Relaxed structures from a DFT study of interstitial O near the interface of orthorhombic Hf0.5Zr0.5O2(100) on amorphous SiO2

They can include metastable forms and reference structures, such as a clean host or a free molecule. Learned potentials proposed many of the starting structures, and made any amorphous part.

A periodic cell (Hf25O175Si37Zr25, charge +1, net moment 1 μB), relaxed in r2SCAN:
262
Lattice="11.3069 0 0 0.0483 11.343 0 0 0 25.8547" pbc="T T T"
O 9.694 8.02 0
O 11.197 10.28 0.039
O 2.836 6.019 0.067
O 6.742 1.1 0.174
O 4.725 7.801 0.236
O 9.315 1.915 0.303
O 0.349 6.789 0.287
O 7.174 8.835 0.278
O 2.464 10.883 0.34
O 4.869 4.193 0.427
Zr 2.438 1.88 0.975
Zr 9.105 4.154 0.951
Hf 1.064 4.979 0.963
Zr 11.327 8.608 1.191
Zr 4.62 5.949 1.262
Zr 6.873 10.743 1.29
Hf 10.488 0.63 1.438
Hf 5.904 2.832 1.365
Hf 8.232 7.432 1.391
Hf 3.655 9.549 1.363
O 1.961 8.457 1.75
O 8.823 10.75 1.72
O 4.269 1.606 1.804
O 10.914 3.713 1.839
O 6.564 6.256 1.834
O 7.697 3.354 2.433
O 0.967 1.103 2.474
O 2.027 3.442 2.451
O 5.38 10.142 2.488
O 3.206 5.619 2.614
O 8.88 5.651 2.576
O 9.929 7.951 2.553
O 6.515 1.068 2.747
O 4.192 7.965 2.743
O 11.064 10.252 2.683
O 0.706 6.18 2.909
O 5.301 4.031 3.033
O 7.512 8.692 2.984
O 3.05 10.738 3.027
O 9.806 1.631 3.111
Zr 0.27 2.877 3.639
Zr 2.433 7.343 3.636
Zr 4.683 0.588 3.698
Zr 7.062 5.14 3.656
Zr 9.292 9.717 3.731
Hf 7.98 1.849 4.029
Hf 3.441 4.111 4.013
Hf 10.307 6.331 4.016
Hf 5.702 8.605 4.03
Hf 1.258 10.921 4.007
O 3.498 2.019 4.456
O 10.34 4.268 4.506
O 5.846 6.55 4.486
O 1.264 8.818 4.458
O 8.102 11.124 4.521
O 0.514 1.31 5.043
O 7.308 3.587 5.067
O 2.772 5.839 5.1
O 9.588 8.116 5.059
O 5.077 10.367 5.063
O 1.69 3.581 5.233
O 8.489 5.853 5.222
O 6.177 1.324 5.319
O 3.969 8.099 5.303
O 10.749 10.405 5.27
O 4.684 4.269 5.721
O 0.212 6.546 5.7
O 6.989 8.837 5.703
O 2.491 11.101 5.71
O 9.176 2.034 5.764
Zr 2.318 1.829 6.309
Zr 9.114 4.107 6.317
Zr 4.588 6.361 6.316
Zr 0.089 8.648 6.284
Zr 6.87 10.922 6.317
Hf 10.374 0.651 6.634
Hf 8.143 7.436 6.615
Hf 3.665 9.699 6.638
Hf 5.863 2.908 6.68
Hf 1.371 5.151 6.666
O 6.448 6.244 7.115
O 1.935 8.573 7.127
O 4.155 1.742 7.183
O 10.965 3.985 7.159
O 8.697 10.839 7.174
O 0.84 1.139 7.604
O 9.916 7.963 7.65
O 7.636 3.449 7.73
O 3.148 5.673 7.694
O 5.428 10.242 7.676
O 11.043 10.23 7.834
O 2.01 3.403 7.939
O 8.797 5.703 7.851
O 4.284 7.995 7.885
O 6.546 1.172 7.975
O 0.758 6.266 8.349
O 7.532 8.561 8.343
O 9.775 1.761 8.426
O 5.242 3.965 8.425
O 3.074 10.828 8.383
Zr 6.957 5.232 8.939
Zr 2.511 7.441 8.904
Zr 9.23 9.746 8.909
Zr 4.765 0.649 8.982
Zr 0.191 2.899 8.967
Hf 10.222 6.435 9.205
Hf 1.226 10.825 9.158
Hf 5.714 8.708 9.308
Hf 7.946 1.939 9.371
Hf 3.432 4.044 9.373
O 1.195 8.764 9.649
O 5.696 6.61 9.688
O 10.306 4.362 9.822
O 3.534 1.974 9.992
O 8.285 11.281 9.972
O 0.638 1.22 10.109
O 2.733 5.829 10.271
O 9.614 8.169 10.257
O 5.155 10.466 10.264
O 7.309 3.709 10.423
O 8.417 5.992 10.413
O 10.719 10.392 10.383
O 6.194 1.459 10.645
O 1.601 3.554 10.627
O 3.899 8.206 10.551
O 11.304 6.549 11.04
O 7.03 8.953 10.953
O 4.675 4.293 11.066
O 2.237 10.822 11.118
O 9.168 2.207 11.157
Zr 2.178 1.548 11.52
Zr 9.046 4.289 11.511
Zr 4.463 6.403 11.473
Zr 0.142 8.677 11.48
Hf 10.002 0.413 11.696
Zr 6.754 10.957 11.696
Hf 1.239 5.274 11.873
Hf 8.252 7.574 11.867
Hf 5.907 3.029 12.143
O 6.4 6.402 12.161
O 1.846 8.197 12.275
Hf 3.36 9.504 12.296
O 10.87 3.991 12.524
O 0.274 1.478 12.614
O 8.475 11.106 12.614
O 3.473 0.925 12.94
O 3.026 5.777 12.86
O 9.896 8.204 12.93
O 8.781 5.816 13.003
O 10.994 10.339 12.982
O 5.188 10.34 13.068
O 6.072 1.239 13.172
O 1.905 3.259 13.249
O 7.451 3.814 13.249
O 4.616 7.744 13.192
Si 0.29 2.869 13.414
O 4.524 3.376 13.583
Si 6.11 7.258 13.585
O 7.299 8.305 13.557
Si 4.781 0.435 13.778
O 0.812 5.829 13.799
Si 10.36 9.294 14.072
Si 7.807 5.168 14.158
O 2.719 9.829 14.157
Si 3.155 3.454 14.394
Si 2.295 6.075 14.351
O 6.476 6.029 14.62
O 0.339 8.704 14.843
O 11.085 2.665 14.881
O 2.884 4.822 15.202
O 2.573 7.4 15.2
Si 1.919 8.886 15.18
O 9.26 9.658 15.208
O 4.659 0.495 15.401
O 2.8 2.255 15.431
O 8.7 5.021 15.489
O 0.536 0.286 16.031
Si 11.176 1.738 16.203
Si 4.002 1.665 16.336
O 5.036 2.918 16.433
O 9.501 7.416 16.496
O 9.633 1.471 16.595
Si 9.393 5.824 16.725
Si 9.289 9.015 16.719
O 1.896 9.491 16.698
O 10.806 5.087 17.025
O 7.519 2.918 17.137
Si 0.701 10.463 17.182
O 0.602 2.669 17.302
O 10.587 9.693 17.439
Si 6.04 3.3 17.624
O 7.933 9.291 17.617
Si 8.769 2.145 17.77
O 3.564 1.31 17.86
O 6.031 4.859 18.004
Si 11.112 3.864 18.052
O 8.568 5.606 18.085
O 9.737 3.162 18.59
O 1.086 11.222 18.558
O 8.154 0.989 18.687
Si 7.192 5.572 18.872
O 5.593 2.493 18.955
O 6.565 7.072 18.958
Si 7.228 9.178 19.099
Si 4.191 1.763 19.31
O 0.711 4.385 19.253
O 5.604 9.315 19.31
O 1.375 6.963 19.678
O 7.625 7.729 19.791
O 10.199 0.096 20.047
Si 8.625 0.282 20.047
Si 0.454 10.963 20.019
O 7.91 10.219 20.127
O 4.532 0.456 20.166
O 3.317 2.695 20.329
O 7.445 4.963 20.338
Si 1.169 5.481 20.308
O 0.533 9.384 20.283
O 3.117 8.861 20.392
Si 1.625 8.263 20.621
Si 4.727 8.924 20.638
O 2.577 5.084 20.97
O 1.179 0.46 21.145
O 5.078 4.394 21.183
O 8.259 1.233 21.271
O 5.146 7.528 21.343
Si 3.571 3.909 21.407
O 0.071 5.585 21.507
Si 6.582 4.668 21.672
Si 4.709 0.212 21.758
O 5.056 9.984 21.828
O 1.259 7.825 22.161
O 5.878 1.109 22.403
Si 7.334 1.791 22.432
O 7.213 3.386 22.399
O 3.362 0.548 22.54
Si 1.768 0.689 22.61
O 6.551 5.883 22.746
Si 0.441 6.531 22.765
Si 5.458 7.067 22.852
O 3.42 3.638 23.013
O 1.4 2.15 23.208
O 4.09 6.556 23.562
O 1.569 5.844 23.71
O 10.44 6.781 23.67
O 1.267 10.928 23.681
O 8.111 1.437 23.811
O 6.042 8.258 23.801
Si 2.539 2.874 24.149
Si 2.75 6.667 24.445
O 2.329 8.244 24.79
O 3.352 1.782 25.013
Si 7.937 1.94 25.305
Si 10.193 6.469 25.259
Si 5.768 8.748 25.298
Si 1.146 11.11 25.267
O 1.889 3.605 25.512
O 10.675 4.811 25.528
O 7.431 3.44 25.659
O 5.176 10.203 25.728
O 0.619 1.237 25.802
O 8.641 5.933 25.807

A periodic cell (Hf25O175Si37Zr25, net moment 2 μB), relaxed in r2SCAN:
262
Lattice="11.3069 0 0 0.0483 11.343 0 0 0 25.8547" pbc="T T T"
O 9.683 7.995 0.003
O 11.183 10.275 0.033
O 6.727 1.07 0.159
O 2.872 6.011 0.162
O 4.942 7.653 0.226
O 9.303 1.885 0.282
O 0.339 6.783 0.313
O 7.261 8.843 0.25
O 4.872 4.117 0.4
O 2.442 10.923 0.371
Zr 9.11 4.125 0.944
Hf 1.089 4.977 0.943
Zr 2.419 1.847 0.952
Hf 3.554 9.304 1.058
Zr 11.293 8.61 1.188
Zr 4.643 5.842 1.295
Zr 6.832 10.696 1.272
Hf 10.464 0.616 1.436
Hf 5.909 2.781 1.359
Hf 8.229 7.402 1.398
O 8.798 10.743 1.737
O 4.251 1.595 1.773
O 10.915 3.688 1.822
O 6.596 6.197 1.851
O 1.861 8.447 1.876
O 7.689 3.324 2.427
O 2.027 3.418 2.438
O 5.318 10.089 2.402
O 0.938 1.095 2.46
O 8.898 5.614 2.579
O 9.911 7.931 2.557
O 6.483 1.027 2.744
O 3.209 5.591 2.667
O 4.161 7.922 2.656
O 11.038 10.24 2.686
O 0.702 6.128 2.931
O 5.289 4.032 3.002
O 7.484 8.681 2.961
O 3.01 10.727 3.026
O 9.786 1.623 3.109
Zr 4.597 0.514 3.62
Zr 0.263 2.86 3.618
Zr 2.424 7.335 3.621
Zr 7.062 5.122 3.651
Zr 9.271 9.703 3.723
Hf 7.949 1.821 4.02
Hf 3.43 4.086 4.023
Hf 10.309 6.307 4.014
Hf 5.65 8.597 3.961
Hf 1.258 10.891 3.983
O 3.493 1.994 4.453
O 10.331 4.245 4.511
O 5.821 6.537 4.463
O 1.242 8.8 4.495
O 8.091 11.107 4.522
O 0.508 1.291 5.034
O 5.066 10.345 5.032
O 7.296 3.564 5.062
O 2.754 5.822 5.129
O 9.573 8.099 5.056
O 1.68 3.564 5.234
O 8.472 5.837 5.218
O 6.183 1.304 5.337
O 3.943 8.091 5.261
O 10.715 10.392 5.274
O 4.686 4.258 5.717
O 0.186 6.527 5.717
O 6.964 8.817 5.671
O 2.476 11.089 5.717
O 9.167 2.022 5.76
Zr 2.31 1.811 6.292
Zr 9.11 4.092 6.303
Zr 4.577 6.356 6.287
Zr 0.078 8.64 6.275
Zr 6.856 10.898 6.293
Hf 10.369 0.643 6.615
Hf 8.126 7.435 6.592
Hf 3.655 9.689 6.616
Hf 5.863 2.887 6.668
Hf 1.369 5.144 6.664
O 6.435 6.237 7.106
O 1.932 8.564 7.128
O 4.142 1.744 7.186
O 10.954 3.981 7.165
O 8.684 10.842 7.171
O 0.83 1.139 7.607
O 9.895 7.965 7.645
O 7.629 3.443 7.728
O 3.152 5.666 7.704
O 5.408 10.245 7.665
O 8.786 5.701 7.846
O 11.041 10.228 7.833
O 1.998 3.403 7.944
O 4.285 7.991 7.866
O 6.534 1.17 7.987
O 0.756 6.276 8.347
O 7.516 8.573 8.327
O 9.768 1.762 8.429
O 5.241 3.962 8.428
O 3.066 10.825 8.379
Zr 6.946 5.235 8.921
Zr 2.51 7.448 8.889
Zr 9.22 9.755 8.894
Zr 4.75 0.655 8.974
Zr 0.179 2.901 8.962
Hf 10.213 6.442 9.187
Hf 1.22 10.844 9.152
Hf 5.705 8.722 9.296
Hf 7.935 1.945 9.361
Hf 3.426 4.058 9.358
O 5.697 6.624 9.686
O 1.209 8.785 9.652
O 10.307 4.375 9.823
O 3.528 1.984 9.992
O 8.282 11.293 9.972
O 0.63 1.23 10.124
O 9.61 8.176 10.241
O 2.729 5.843 10.269
O 5.155 10.478 10.269
O 7.302 3.723 10.425
O 8.413 6 10.409
O 10.715 10.402 10.373
O 3.895 8.223 10.549
O 6.189 1.475 10.645
O 1.602 3.565 10.639
O 7.028 8.969 10.944
O 11.314 6.568 11.025
O 4.662 4.314 11.062
O 2.261 10.854 11.131
O 9.169 2.227 11.155
Zr 2.183 1.573 11.528
Zr 9.046 4.304 11.507
Zr 4.46 6.424 11.462
Zr 0.145 8.691 11.459
Hf 10.009 0.436 11.682
Zr 6.752 10.981 11.695
Hf 8.248 7.585 11.845
Hf 1.238 5.291 11.866
Hf 5.911 3.067 12.127
O 6.395 6.405 12.164
O 1.844 8.246 12.295
Hf 3.368 9.531 12.312
O 10.873 4.017 12.523
O 0.276 1.505 12.631
O 8.479 11.133 12.604
O 3.014 5.83 12.853
O 9.899 8.213 12.895
O 3.484 1.009 12.974
O 8.789 5.837 13.009
O 10.989 10.358 12.961
O 5.18 10.406 13.104
O 6.097 1.29 13.159
O 7.456 3.837 13.246
O 4.625 7.775 13.192
O 1.902 3.3 13.28
Si 0.286 2.9 13.426
O 7.3 8.325 13.535
O 4.541 3.443 13.596
Si 6.117 7.274 13.579
Si 4.803 0.521 13.798
O 0.801 5.878 13.791
Si 10.344 9.308 14.034
Si 7.82 5.183 14.161
O 2.713 9.888 14.174
Si 2.28 6.145 14.341
Si 3.167 3.529 14.4
O 6.498 6.06 14.629
O 0.317 8.742 14.829
O 11.044 2.72 14.885
O 9.212 9.624 15.145
O 2.889 4.905 15.195
O 2.547 7.466 15.206
Si 1.888 8.953 15.185
O 4.757 0.675 15.424
O 2.857 2.362 15.485
O 8.698 4.995 15.502
O 0.384 0.314 15.969
Si 11.077 1.783 16.201
Si 4.095 1.833 16.379
O 9.535 7.368 16.439
O 5.056 3.15 16.545
O 9.524 1.58 16.603
Si 9.232 8.957 16.642
Si 9.417 5.786 16.733
O 1.808 9.574 16.701
O 10.81 5.024 17.067
Si 0.568 10.517 17.143
O 0.556 2.643 17.322
O 7.502 3.071 17.326
O 7.8 9.149 17.435
O 10.472 9.713 17.388
Si 6.04 3.572 17.758
O 3.664 1.399 17.886
Si 8.706 2.166 17.863
Si 11.09 3.817 18.128
O 8.633 5.596 18.12
O 6.093 5.148 18.154
O 0.824 0.01 18.501
O 8.089 0.928 18.683
O 9.738 3.098 18.709
Si 7.084 8.918 18.899
Si 7.328 5.805 19.013
O 5.566 2.733 19.056
O 5.471 9.08 19.187
O 0.674 4.331 19.345
O 7.274 7.376 19.312
Si 4.25 1.843 19.353
O 9.848 7.726 19.617
O 1.297 6.904 19.687
O 7.806 9.947 19.919
Si 8.456 0.055 19.988
Si 0.329 10.957 19.971
O 4.704 0.525 20.145
O 0.576 9.378 20.057
O 10.08 11.241 20.105
O 3.295 2.659 20.396
O 7.477 5.053 20.428
Si 1.173 5.438 20.376
O 3.096 8.739 20.419
Si 1.564 8.239 20.574
Si 4.704 8.8 20.613
O 2.646 5.104 20.919
O 1.007 0.44 21.134
O 5.089 4.356 21.206
O 7.981 0.879 21.269
O 5.2 7.442 21.35
Si 3.575 3.908 21.431
Si 4.693 0.16 21.728
Si 6.59 4.612 21.702
O 0.197 5.521 21.668
O 5.084 9.936 21.711
O 1.077 7.948 22.096
O 7.23 3.254 22.274
O 3.268 0.411 22.385
Si 7.242 1.658 22.437
Si 1.696 0.654 22.564
O 5.746 1.063 22.556
O 6.505 5.766 22.839
Si 0.455 6.628 22.829
Si 5.469 7.016 22.894
O 3.379 3.676 23.029
O 1.399 2.136 23.146
O 4.092 6.673 23.653
O 10.401 6.781 23.679
O 6.176 8.215 23.748
O 1.221 10.925 23.673
O 8.095 1.389 23.79
O 1.615 6.212 23.859
Si 2.509 2.855 24.129
Si 2.828 6.946 24.665
O 3.308 1.736 24.962
O 2.662 8.477 25.156
Si 7.926 1.905 25.286
Si 10.189 6.45 25.268
Si 5.879 8.679 25.251
Si 1.135 11.106 25.261
O 1.87 3.591 25.481
O 10.683 4.801 25.517
O 7.434 3.409 25.637
O 5.207 10.106 25.628
O 0.589 1.232 25.783
O 8.639 5.905 25.812

A periodic cell (Hf25O175Si37Zr25, charge -2), relaxed in r2SCAN:
262
Lattice="11.3069 0 0 0.0483 11.343 0 0 0 25.8547" pbc="T T T"
O 9.688 8.009 0.019
O 11.184 10.287 0.052
O 6.723 1.087 0.168
O 2.876 6.02 0.174
O 9.295 1.887 0.279
O 0.336 6.785 0.339
O 4.947 7.671 0.254
O 7.264 8.85 0.278
O 4.869 4.12 0.423
O 2.442 10.927 0.381
Zr 9.115 4.133 0.94
Hf 1.094 4.969 0.92
Zr 2.429 1.853 0.957
Hf 3.557 9.303 1.058
Zr 11.3 8.62 1.201
Zr 4.647 5.852 1.301
Zr 6.832 10.71 1.272
Hf 10.462 0.625 1.44
Hf 5.917 2.786 1.372
Hf 8.239 7.407 1.409
O 8.797 10.746 1.745
O 4.258 1.598 1.79
O 10.92 3.688 1.817
O 6.605 6.193 1.855
O 1.864 8.456 1.896
O 7.701 3.331 2.436
O 2.034 3.43 2.438
O 5.334 10.097 2.418
O 0.939 1.099 2.472
O 8.908 5.617 2.584
O 9.923 7.934 2.571
O 3.235 5.599 2.69
O 4.163 7.934 2.67
O 11.037 10.248 2.699
O 6.491 1.037 2.751
O 5.301 4.024 3.025
O 0.715 6.127 2.95
O 7.495 8.664 2.985
O 3.016 10.736 3.042
O 9.789 1.629 3.115
Zr 4.605 0.519 3.634
Zr 0.272 2.865 3.621
Zr 2.429 7.338 3.635
Zr 7.069 5.125 3.66
Zr 9.273 9.703 3.737
Hf 7.955 1.825 4.03
Hf 3.438 4.089 4.037
Hf 10.319 6.306 4.024
Hf 5.655 8.6 3.974
Hf 1.261 10.895 3.996
O 3.493 1.995 4.461
O 10.334 4.243 4.514
O 5.823 6.536 4.469
O 1.245 8.802 4.51
O 8.091 11.108 4.525
O 0.51 1.296 5.043
O 5.067 10.346 5.044
O 7.301 3.566 5.071
O 2.757 5.824 5.145
O 9.578 8.1 5.069
O 1.683 3.567 5.237
O 8.479 5.836 5.223
O 6.185 1.304 5.339
O 3.947 8.091 5.273
O 10.72 10.393 5.288
O 4.686 4.257 5.73
O 0.188 6.526 5.732
O 6.967 8.816 5.681
O 2.474 11.088 5.73
O 9.169 2.018 5.768
Zr 2.308 1.812 6.307
Zr 9.115 4.091 6.317
Zr 4.579 6.357 6.308
Zr 0.077 8.642 6.296
Zr 6.86 10.899 6.306
Hf 10.37 0.641 6.636
Hf 8.132 7.432 6.606
Hf 3.654 9.688 6.633
Hf 5.867 2.884 6.681
Hf 1.373 5.143 6.681
O 6.442 6.228 7.108
O 1.929 8.561 7.143
O 4.144 1.732 7.186
O 10.961 3.969 7.165
O 8.689 10.829 7.169
O 0.835 1.134 7.621
O 7.636 3.436 7.731
O 3.155 5.663 7.717
O 9.902 7.958 7.658
O 5.411 10.239 7.669
O 8.794 5.696 7.849
O 2.003 3.399 7.945
O 4.281 7.986 7.872
O 11.037 10.229 7.857
O 6.534 1.17 7.984
O 7.521 8.559 8.325
O 9.771 1.75 8.432
O 5.244 3.95 8.431
O 0.759 6.265 8.363
O 3.061 10.812 8.393
Zr 6.959 5.221 8.936
Zr 2.503 7.453 8.919
Zr 9.214 9.749 8.923
Zr 4.757 0.648 8.986
Zr 0.186 2.892 8.979
Hf 10.217 6.438 9.212
Hf 1.219 10.825 9.189
Hf 5.711 8.707 9.306
Hf 7.944 1.923 9.382
Hf 3.43 4.052 9.372
O 5.703 6.606 9.682
O 1.189 8.775 9.675
O 10.304 4.36 9.814
O 8.232 11.264 9.932
O 3.523 1.974 9.984
O 0.626 1.224 10.144
O 2.732 5.837 10.279
O 9.613 8.173 10.258
O 5.148 10.464 10.259
O 7.311 3.703 10.424
O 8.417 5.985 10.409
O 10.703 10.404 10.414
O 3.906 8.204 10.54
O 6.181 1.461 10.65
O 1.608 3.563 10.631
O 7.032 8.953 10.931
O 11.294 6.549 11.047
O 4.665 4.295 11.064
O 2.252 10.845 11.147
O 9.183 2.2 11.159
Zr 2.191 1.573 11.541
Zr 9.051 4.286 11.519
Zr 4.469 6.407 11.476
Zr 0.115 8.688 11.54
Zr 6.747 10.956 11.699
Hf 10.052 0.42 11.762
Hf 1.25 5.297 11.884
Hf 8.254 7.569 11.875
Hf 5.914 3.044 12.155
O 6.394 6.388 12.166
O 1.853 8.193 12.258
Hf 3.361 9.498 12.319
O 10.896 4.003 12.505
O 8.461 11.153 12.584
O 0.308 1.502 12.675
O 3.035 5.818 12.868
O 9.883 8.192 12.927
O 3.503 1.011 12.953
O 8.789 5.81 12.999
O 10.937 10.318 13.018
O 5.171 10.383 13.075
O 6.091 1.265 13.175
O 7.47 3.817 13.232
O 4.63 7.759 13.189
O 1.935 3.309 13.26
Si 0.319 2.917 13.444
O 7.284 8.327 13.508
O 4.561 3.446 13.604
Si 6.122 7.259 13.593
Si 4.796 0.481 13.8
O 0.826 5.857 13.801
O 2.708 9.861 14.143
Si 7.841 5.155 14.181
Si 10.288 9.259 14.165
Si 3.188 3.517 14.414
Si 2.301 6.137 14.364
O 6.512 6.036 14.621
O 0.359 8.673 14.775
O 11.099 2.796 14.905
O 2.908 4.89 15.208
O 2.584 7.463 15.208
Si 1.89 8.944 15.198
O 9.197 9.603 15.238
O 4.69 0.583 15.412
O 2.851 2.331 15.458
O 8.726 4.923 15.484
O 0.547 0.425 15.966
Si 11.164 1.847 16.226
O 9.436 7.364 16.273
Si 4.052 1.746 16.378
O 5.062 3.013 16.522
O 9.617 1.602 16.597
Si 9.367 5.837 16.72
O 1.845 9.621 16.672
Si 9.101 8.919 16.952
O 10.782 5.105 17.094
Si 0.595 10.578 17.119
O 7.455 9.388 17.162
O 0.603 2.752 17.334
O 7.508 2.958 17.291
O 10.528 9.816 17.259
Si 6.045 3.418 17.748
O 3.581 1.345 17.875
Si 8.761 2.136 17.857
O 8.515 5.547 18.04
Si 11.073 3.894 18.133
O 6.009 4.973 18.133
O 0.842 0.059 18.5
O 8.984 8.421 18.561
O 8.2 0.902 18.688
O 9.746 3.129 18.696
Si 7.331 8.866 18.775
Si 7.208 5.783 18.926
O 5.565 2.555 19.034
O 6.856 7.289 19.115
O 5.557 9.198 19.199
Si 4.194 1.761 19.341
O 0.654 4.383 19.367
O 1.393 6.924 19.711
Si 8.477 0.008 20.005
O 0.659 9.386 20.035
O 7.694 10.011 19.993
Si 0.348 10.945 19.954
O 4.545 0.445 20.165
O 10.111 11.201 20.176
O 3.276 2.653 20.366
O 7.447 5.066 20.374
Si 1.19 5.475 20.386
O 3.177 8.778 20.449
Si 1.659 8.277 20.569
Si 4.821 8.851 20.558
O 2.628 5.076 20.977
O 1.06 0.424 21.128
O 5.093 4.316 21.183
O 8.067 0.955 21.254
Si 3.583 3.877 21.412
O 5.218 7.468 21.361
Si 4.691 0.13 21.745
Si 6.595 4.628 21.658
O 0.193 5.588 21.669
O 5.114 9.926 21.787
O 1.141 7.989 22.105
O 7.254 3.294 22.278
Si 7.262 1.692 22.385
O 3.297 0.41 22.485
O 5.759 1.107 22.477
Si 1.716 0.631 22.561
O 6.489 5.757 22.826
Si 0.482 6.687 22.82
Si 5.483 7.031 22.874
O 3.408 3.638 23.024
O 1.406 2.111 23.17
O 4.115 6.691 23.681
O 10.432 6.834 23.695
O 1.209 10.919 23.685
O 8.067 1.409 23.784
O 6.213 8.189 23.781
O 1.616 6.232 23.877
Si 2.529 2.838 24.12
Si 2.842 6.953 24.664
O 3.33 1.746 24.995
O 2.665 8.48 25.183
Si 7.916 1.919 25.273
Si 10.201 6.468 25.266
Si 5.891 8.678 25.258
Si 1.135 11.113 25.265
O 1.878 3.591 25.472
O 10.688 4.809 25.508
O 5.218 10.11 25.637
O 7.434 3.423 25.654
O 0.593 1.24 25.799
O 8.652 5.918 25.817
